Calculated properties

Within TM, the (10-10) face of LaPdSn (space group P-62m, hexagonal) (6.6 Å thick film) (remark: doubtful) is found to have a DOS near EF (about ±0.2 eV) of 0.793 states/eV per atom.